DFT results

Task: estimate the r2SCAN result for an O atom (bonded to 2 Ga and 1 Zn; to 1 In, 2 Ga and 1 Zn without the defect; 2.80 Å from the defect) at an O vacancy (charge 0; the missing O was bonded to 1 In, 1 Ga and 1 Zn; nearest metals In at 1.6 Å, Ga at 1.6 Å, Zn at 2.7 Å, Zn at 3.1 Å and Ga at 3.4 Å) in amorphous InGaZnO4 (remark: such values missed their lab check; a learned potential made the glass).
Answer: ¹⁷O NMR quadrupolar coupling parameter C_Q -3.81 MHz and asymmetry parameter of the nuclear quadrupole interaction 0.70

Task: estimate the transition-state theory on r2SCAN+rVV10 result for the reaction Mo(PhEt)(PhEt·H)* + H2 → Mo(PhEt·H)(H2)* + PhEt (with the co-reactant's H-H bond parted) on amorphous SiO2 with 4.1 OH per nm², carrying the product of O-H* + Mo(PhEt)2 → O-Mo(PhEt)(PhEt·H)* (lateral cell area 1.45 nm², under 10 Pa of gas) (remark: not checked against measurements; a lower path may exist; a structure isn't fully relaxed; one patch of a glass that a learned potential made; the adsorbed product is no minimum; the precursor's own reaction is doubtful; the slab has a lower form; with estimated vibrations).
Answer: log10 of the net rate per site in s⁻¹ at 150 °C, for this reaction in the absence of competing ones -17.4, log10 of the net rate per site in s⁻¹ at 250 °C, for this reaction in the absence of competing ones -12.6, log10 of the net rate per site in s⁻¹ at 350 °C, for this reaction in the absence of competing ones -9.3 and log10 of the net rate per site in s⁻¹ at 450 °C, for this reaction in the absence of competing ones -7.0